crystal & space group & case & method & remark & result \\
\hline
beta-Ga2O3 & C2/m, monoclinic & Zr substituting for Ga (ZrGa), octahedral Ga site, +1 charge state, free-carrier scattering neglected, defect concentration 1×10²⁰ cm⁻³ & r²SCAN + T-matrix and Boltzmann transport & this method missed its lab check on dopants that give free carriers; the defect's scattering is probably a little low & mean phonon-defect scattering rate (1.5 THz) 1.1 ns⁻¹; mean phonon-defect scattering rate (2 THz) 6.7 ns⁻¹; mean phonon-defect scattering rate (3 THz) 71 ns⁻¹; mean phonon-defect scattering rate (4 THz) 73 ns⁻¹; mean phonon-defect scattering rate (6 THz) 41 ns⁻¹ \\
rutile SnO2 & P42/mnm & Zr on Sn's site, neutral, 1e20 defects/cm³ & PBEsol (partly with r²SCAN force constants) + T-matrix and Boltzmann transport & the same calculation in r2SCAN missed its lab check & mean phonon-defect scattering rate (1.5 THz) 0.24 ns⁻¹; mean phonon-defect scattering rate (2 THz) 2.7 ns⁻¹; mean phonon-defect scattering rate (3 THz) 25 ns⁻¹; mean phonon-defect scattering rate (4 THz) 10 ns⁻¹; mean phonon-defect scattering rate (6 THz) 12 ns⁻¹; mean phonon-defect scattering rate (8 THz) 25 ns⁻¹ \\
wurtzite BeO & P6_3mc, hexagonal & C substituting for Be (CBe), q = -4, C relaxed into a vacancy–C_i-like complex, phonon–electron scattering omitted, n_def = 1 × 10^20 cm^-3 & PBEsol (partly with r²SCAN force constants) + T-matrix and Boltzmann transport & the same calculation in r2SCAN missed its lab check on dopants that give free carriers; the defect's scattering is probably a little low & mean phonon-defect scattering rate (3 THz) 14 ns⁻¹; mean phonon-defect scattering rate (4 THz) 71 ns⁻¹; mean phonon-defect scattering rate (6 THz) 290 ns⁻¹; mean phonon-defect scattering rate (8 THz) 310 ns⁻¹; mean phonon-defect scattering rate (12 THz) 290 ns⁻¹; mean phonon-defect scattering rate (16 THz) 340 ns⁻¹ \\
zincblende GeSi & - & Re substituting for Si (ReSi), ordered cell, defect charge -1, defect density 1e20 cm⁻³, scattering by free carriers not included & PBEsol (partly with r²SCAN force constants) + T-matrix and Boltzmann transport & the same calculation in r2SCAN missed its lab check on dopants that give free carriers; the real, disordered material conducts heat much less well & mean phonon-defect scattering rate (0.5 THz) 0.076 ns⁻¹; mean phonon-defect scattering rate (1 THz) 2.0 ns⁻¹; mean phonon-defect scattering rate (1.5 THz) 44 ns⁻¹; mean phonon-defect scattering rate (2 THz) 160 ns⁻¹; mean phonon-defect scattering rate (3 THz) 77 ns⁻¹; mean phonon-defect scattering rate (4 THz) 68 ns⁻¹ \\
BN & F-43m & As on B's site, charge +2, no free-carrier scattering, 1e20 defects/cm³ & HSE06 (partly with r²SCAN force constants) + T-matrix and Boltzmann transport & the same calculation in r2SCAN missed its lab check on dopants that give free carriers; the defect's scattering is probably a little low; from a small supercell, whose images affect the defect strongly & mean phonon-defect scattering rate (3 THz) 0.76 ns⁻¹; mean phonon-defect scattering rate (4 THz) 3.1 ns⁻¹; mean phonon-defect scattering rate (6 THz) 41 ns⁻¹; mean phonon-defect scattering rate (8 THz) 520 ns⁻¹; mean phonon-defect scattering rate (12 THz) 110 ns⁻¹; mean phonon-defect scattering rate (16 THz) 86 ns⁻¹ \\
4H-SiC & P6_3mc, hexagonal & Na substituting for C (NaC), 4H, C(h) site, q = +3, Na off-site in an interstitial-vacancy-like geometry, no phonon-carrier scattering, n_def = 1e20 cm⁻³ & PBEsol (partly with r²SCAN force constants) + T-matrix and Boltzmann transport & the same calculation in r2SCAN missed its lab check on dopants that give free carriers; the defect's scattering is probably a little low; from a small supercell, whose images affect the defect strongly; rough, as a distortion around the defect is nearly unstable & mean phonon-defect scattering rate (2 THz) 4.0 ns⁻¹; mean phonon-defect scattering rate (3 THz) 370 ns⁻¹; mean phonon-defect scattering rate (4 THz) 180 ns⁻¹; mean phonon-defect scattering rate (6 THz) 56 ns⁻¹; mean phonon-defect scattering rate (8 THz) 160 ns⁻¹; mean phonon-defect scattering rate (12 THz) 160 ns⁻¹ \\
wurtzite InN & P6_3mc, hexagonal & V_In, 1E20 defects/cc, defect charge -3, free-carrier scattering off & r²SCAN + T-matrix and Boltzmann transport & this method missed its lab check on dopants that give free carriers; the defect's scattering is probably a little low; a lower structure may have been missed; this charge state may not be the stable one & mean phonon-defect scattering rate (0.5 THz) 0.15 ns⁻¹; mean phonon-defect scattering rate (1 THz) 2.5 ns⁻¹; mean phonon-defect scattering rate (1.5 THz) 14 ns⁻¹; mean phonon-defect scattering rate (2 THz) 60 ns⁻¹; mean phonon-defect scattering rate (3 THz) 100 ns⁻¹; mean phonon-defect scattering rate (4 THz) 120 ns⁻¹ \\
cubic BAs & F-43m & Mo on B's site, charge +1, 2 unpaired electrons, no free-carrier scattering, 1e20 defects/cm³ & PBEsol (partly with r²SCAN force constants) + T-matrix and Boltzmann transport & the same calculation in r2SCAN missed its lab check on dopants that give free carriers; leaves out scattering by the defect's spin or reorientation; from a small supercell, whose images affect the defect strongly & mean phonon-defect scattering rate (1.5 THz) 2.7 ns⁻¹; mean phonon-defect scattering rate (2 THz) 66 ns⁻¹; mean phonon-defect scattering rate (3 THz) 49 ns⁻¹; mean phonon-defect scattering rate (4 THz) 130 ns⁻¹; mean phonon-defect scattering rate (6 THz) 74 ns⁻¹; mean phonon-defect scattering rate (8 THz) 45 ns⁻¹ \\
zincblende GaP & - & Y substituting for Ga (YGa), uncharged defects, concentration 1×10^20 cm^-3 & r²SCAN + T-matrix and Boltzmann transport & this method missed its lab check & mean phonon-defect scattering rate (0.5 THz) 0.060 ns⁻¹; mean phonon-defect scattering rate (1 THz) 1.3 ns⁻¹; mean phonon-defect scattering rate (1.5 THz) 20 ns⁻¹; mean phonon-defect scattering rate (2 THz) 220 ns⁻¹; mean phonon-defect scattering rate (3 THz) 78 ns⁻¹ \\
2H-AlN & - & B substituting for Al (BAl), uncharged defects, concentration 1×10^20 cm^-3 & HSE06 (partly with r²SCAN force constants) + T-matrix and Boltzmann transport & the same calculation in r2SCAN missed its lab check & mean phonon-defect scattering rate (2 THz) 0.076 ns⁻¹; mean phonon-defect scattering rate (3 THz) 0.44 ns⁻¹; mean phonon-defect scattering rate (4 THz) 1.6 ns⁻¹; mean phonon-defect scattering rate (6 THz) 9.6 ns⁻¹; mean phonon-defect scattering rate (8 THz) 53 ns⁻¹; mean phonon-defect scattering rate (12 THz) 110 ns⁻¹ \\
beta-Si3N4 & P63/m & interstitial Zn, charge +2, no free-carrier scattering, 1e20 defects/cm³ & r²SCAN + T-matrix and Boltzmann transport & this method missed its lab check on dopants that give free carriers; the defect's scattering is probably a little low; this method makes the pure crystal's conductivity far too high; rough, as an atom is too loosely held to be harmonic & mean phonon-defect scattering rate (2 THz) 0.88 ns⁻¹; mean phonon-defect scattering rate (3 THz) 6.9 ns⁻¹; mean phonon-defect scattering rate (4 THz) 110 ns⁻¹; mean phonon-defect scattering rate (6 THz) 37 ns⁻¹; mean phonon-defect scattering rate (8 THz) 45 ns⁻¹; mean phonon-defect scattering rate (12 THz) 47 ns⁻¹ \\
diamond-cubic Ge & - & Zn substitutional (ZnGe), 1E20 defects/cc, defect charge -2, free-carrier scattering off & PBEsol (partly with r²SCAN force constants) + T-matrix and Boltzmann transport & the same calculation in r2SCAN missed its lab check on dopants that give free carriers; the host's gap nearly or wholly closes in this functional; sensitive to a small gap between the defect's levels & mean phonon-defect scattering rate (0.5 THz) 0.039 ns⁻¹; mean phonon-defect scattering rate (1 THz) 0.75 ns⁻¹; mean phonon-defect scattering rate (1.5 THz) 9.2 ns⁻¹; mean phonon-defect scattering rate (2 THz) 62 ns⁻¹; mean phonon-defect scattering rate (3 THz) 38 ns⁻¹; mean phonon-defect scattering rate (4 THz) 2.5 ns⁻¹ \\
ZnInGaO4 & R3m & B on Ga's site, ordered model, neutral, 1e20 defects/cm³ & HSE06 (partly with r²SCAN force constants) + T-matrix and Boltzmann transport & the same calculation in r2SCAN missed its lab check; the real, disordered material conducts heat much less well & mean phonon-defect scattering rate (0.5 THz) 0.024 ns⁻¹; mean phonon-defect scattering rate (1 THz) 0.30 ns⁻¹; mean phonon-defect scattering rate (1.5 THz) 1.5 ns⁻¹; mean phonon-defect scattering rate (2 THz) 6.8 ns⁻¹; mean phonon-defect scattering rate (3 THz) 59 ns⁻¹; mean phonon-defect scattering rate (4 THz) 77 ns⁻¹ \\
diamond cubic Si & Fd-3m & Te on Si's site, charge +2, no free-carrier scattering, 1e20 defects/cm³ & HSE06 (partly with r²SCAN force constants) + T-matrix and Boltzmann transport & the same calculation in r2SCAN missed its lab check on dopants that give free carriers & mean phonon-defect scattering rate (1 THz) 0.42 ns⁻¹; mean phonon-defect scattering rate (1.5 THz) 3.2 ns⁻¹; mean phonon-defect scattering rate (2 THz) 22 ns⁻¹; mean phonon-defect scattering rate (3 THz) 280 ns⁻¹; mean phonon-defect scattering rate (4 THz) 91 ns⁻¹; mean phonon-defect scattering rate (6 THz) 79 ns⁻¹ \\
wurtzite ZnO & P6_3mc, hexagonal & Mo substituting for Zn (MoZn), 1E20 defects/cc, defect charge +4, free-carrier scattering off & r²SCAN + T-matrix and Boltzmann transport & this method missed its lab check on dopants that give free carriers; the defect's scattering is probably a little low; the change in the bonds probably reaches beyond the atoms calculated; rough, as a distortion around the defect is nearly unstable & mean phonon-defect scattering rate (1.5 THz) 70 ns⁻¹; mean phonon-defect scattering rate (2 THz) 230 ns⁻¹; mean phonon-defect scattering rate (3 THz) 150 ns⁻¹; mean phonon-defect scattering rate (4 THz) 140 ns⁻¹ \\
ZB InP & - & Al substituting for In (AlIn), uncharged defects, concentration 1×10^20 cm^-3 & HSE06 (partly with r²SCAN force constants) + T-matrix and Boltzmann transport & the same calculation in r2SCAN missed its lab check & mean phonon-defect scattering rate (0.5 THz) 0.030 ns⁻¹; mean phonon-defect scattering rate (1 THz) 0.58 ns⁻¹; mean phonon-defect scattering rate (1.5 THz) 4.0 ns⁻¹; mean phonon-defect scattering rate (2 THz) 17 ns⁻¹; mean phonon-defect scattering rate (3 THz) 68 ns⁻¹ \\
diamond (C) & - & interstitial Co atom (Co(i)), 1E20 defects/cc, defect charge -1, free-carrier scattering off & PBEsol (partly with r²SCAN force constants) + T-matrix and Boltzmann transport & the same calculation in r2SCAN missed its lab check on dopants that give free carriers; from a small supercell, whose images affect the defect strongly & mean phonon-defect scattering rate (4 THz) 16 ns⁻¹; mean phonon-defect scattering rate (6 THz) 1100 ns⁻¹; mean phonon-defect scattering rate (8 THz) 100 ns⁻¹; mean phonon-defect scattering rate (12 THz) 140 ns⁻¹; mean phonon-defect scattering rate (16 THz) 220 ns⁻¹; mean phonon-defect scattering rate (24 THz) 200 ns⁻¹ \\
wurtzite GaN & P63mc & La on Ga's site, neutral, 1e20 defects/cm³ & PBEsol (partly with r²SCAN force constants) + T-matrix and Boltzmann transport & the same calculation in r2SCAN missed its lab check; from a small supercell, whose images affect the defect strongly & mean phonon-defect scattering rate (1 THz) 0.46 ns⁻¹; mean phonon-defect scattering rate (1.5 THz) 4.0 ns⁻¹; mean phonon-defect scattering rate (2 THz) 45 ns⁻¹; mean phonon-defect scattering rate (3 THz) 120 ns⁻¹; mean phonon-defect scattering rate (4 THz) 57 ns⁻¹; mean phonon-defect scattering rate (6 THz) 43 ns⁻¹ \\
zincblende BP & - & Ge substituting for B (GeB), 1E20 defects/cc, defect charge +1, free-carrier scattering off & PBEsol (partly with r²SCAN force constants) + T-matrix and Boltzmann transport & the same calculation in r2SCAN missed its lab check on dopants that give free carriers; from a small supercell, whose images affect the defect strongly & mean phonon-defect scattering rate (1.5 THz) 0.19 ns⁻¹; mean phonon-defect scattering rate (2 THz) 0.71 ns⁻¹; mean phonon-defect scattering rate (3 THz) 6.5 ns⁻¹; mean phonon-defect scattering rate (4 THz) 84 ns⁻¹; mean phonon-defect scattering rate (6 THz) 93 ns⁻¹; mean phonon-defect scattering rate (8 THz) 92 ns⁻¹ \\
zinc-blende InAs & F-43m & Sb on In's site, charge +2, no free-carrier scattering, 1e20 defects/cm³ & PBEsol (partly with r²SCAN force constants) + T-matrix and Boltzmann transport & the same calculation in r2SCAN missed its lab check on dopants that give free carriers; the defect's scattering is probably a little low; the host's gap nearly or wholly closes in this functional & mean phonon-defect scattering rate (0.5 THz) 0.014 ns⁻¹; mean phonon-defect scattering rate (1 THz) 1.2 ns⁻¹; mean phonon-defect scattering rate (1.5 THz) 50 ns⁻¹; mean phonon-defect scattering rate (2 THz) 38 ns⁻¹ \\
cubic AlP & - & V_P, 1E20 defects/cc, defect charge +1, free-carrier scattering off & r²SCAN + T-matrix and Boltzmann transport & this method missed its lab check on dopants that give free carriers; the defect's scattering is probably a little low; a lower structure may have been missed; this charge state may not be the stable one; rough, as an atom is too loosely held to be harmonic & mean phonon-defect scattering rate (1 THz) 1.1 ns⁻¹; mean phonon-defect scattering rate (1.5 THz) 12 ns⁻¹; mean phonon-defect scattering rate (2 THz) 350 ns⁻¹; mean phonon-defect scattering rate (3 THz) 58 ns⁻¹; mean phonon-defect scattering rate (4 THz) 90 ns⁻¹; mean phonon-defect scattering rate (6 THz) 130 ns⁻¹ \\
bixbyite In2O3 & Ia-3 & K on In's site, S6-symmetric In site, charge -2, no free-carrier scattering, 1e20 defects/cm³ & r²SCAN + T-matrix and Boltzmann transport & this method missed its lab check on dopants that give free carriers; the defect's scattering is probably a little low; rough, as an atom is too loosely held to be harmonic & mean phonon-defect scattering rate (0.5 THz) 0.040 ns⁻¹; mean phonon-defect scattering rate (1 THz) 0.54 ns⁻¹; mean phonon-defect scattering rate (1.5 THz) 2.8 ns⁻¹; mean phonon-defect scattering rate (2 THz) 48 ns⁻¹; mean phonon-defect scattering rate (3 THz) 44 ns⁻¹; mean phonon-defect scattering rate (4 THz) 36 ns⁻¹ \\
zinc-blende GaAs & F-43m & S on As's site, charge +1, no free-carrier scattering, 1e20 defects/cm³ & PBEsol (partly with r²SCAN force constants) + T-matrix and Boltzmann transport & the same calculation in r2SCAN missed its lab check on dopants that give free carriers; the defect's scattering is probably a little low & mean phonon-defect scattering rate (0.5 THz) 0.0070 ns⁻¹; mean phonon-defect scattering rate (1 THz) 0.13 ns⁻¹; mean phonon-defect scattering rate (1.5 THz) 1.3 ns⁻¹; mean phonon-defect scattering rate (2 THz) 9.3 ns⁻¹; mean phonon-defect scattering rate (3 THz) 11 ns⁻¹; mean phonon-defect scattering rate (4 THz) 7.7 ns⁻¹ \\
α-Al2O3 & R-3c & interstitial Fe, charge +2, no free-carrier scattering, 1e20 defects/cm³ & r²SCAN + T-matrix and Boltzmann transport & this method missed its lab check on dopants that give free carriers; the defect's scattering is probably a little low & mean phonon-defect scattering rate (2 THz) 1.1 ns⁻¹; mean phonon-defect scattering rate (3 THz) 5.6 ns⁻¹; mean phonon-defect scattering rate (4 THz) 19 ns⁻¹; mean phonon-defect scattering rate (6 THz) 150 ns⁻¹; mean phonon-defect scattering rate (8 THz) 200 ns⁻¹; mean phonon-defect scattering rate (12 THz) 190 ns⁻¹ \\
MgO & Fm-3m & Ga on Mg's site, charge +1, no free-carrier scattering, 1e20 defects/cm³ & PBEsol (partly with r²SCAN force constants) + T-matrix and Boltzmann transport & the same calculation in r2SCAN missed its lab check on dopants that give free carriers; the defect's scattering is probably a little low & mean phonon-defect scattering rate (2 THz) 0.41 ns⁻¹; mean phonon-defect scattering rate (3 THz) 2.8 ns⁻¹; mean phonon-defect scattering rate (4 THz) 17 ns⁻¹; mean phonon-defect scattering rate (6 THz) 160 ns⁻¹; mean phonon-defect scattering rate (8 THz) 56 ns⁻¹; mean phonon-defect scattering rate (12 THz) 76 ns⁻¹ \\
zincblende AlAs & F-43m, cubic & interstitial Fe atom (Fe(i)), 1×10^20 uncharged defects per cm³, each with 2 unpaired electrons & PBEsol (partly with r²SCAN force constants) + T-matrix and Boltzmann transport & the same calculation in r2SCAN missed its lab check; leaves out scattering by the defect's spin or reorientation & mean phonon-defect scattering rate (0.5 THz) 0.028 ns⁻¹; mean phonon-defect scattering rate (1 THz) 0.55 ns⁻¹; mean phonon-defect scattering rate (1.5 THz) 4.1 ns⁻¹; mean phonon-defect scattering rate (2 THz) 23 ns⁻¹; mean phonon-defect scattering rate (3 THz) 40 ns⁻¹; mean phonon-defect scattering rate (4 THz) 60 ns⁻¹ \\
m-HfO2 & - & As substituting for O (AsO), threefold-coordinated O site, charge state -1, As displaced off-site on relaxation, free-carrier scattering neglected, defect concentration 1×10²⁰ cm⁻³ & PBEsol (partly with r²SCAN force constants) + T-matrix and Boltzmann transport & the same calculation in r2SCAN missed its lab check on dopants that give free carriers; the defect's scattering is probably a little low; the host's anharmonic force constants fit less well than usual & mean phonon-defect scattering rate (1.5 THz) 9.6 ns⁻¹; mean phonon-defect scattering rate (2 THz) 70 ns⁻¹; mean phonon-defect scattering rate (3 THz) 89 ns⁻¹; mean phonon-defect scattering rate (4 THz) 88 ns⁻¹; mean phonon-defect scattering rate (6 THz) 130 ns⁻¹; mean phonon-defect scattering rate (8 THz) 140 ns⁻¹ \\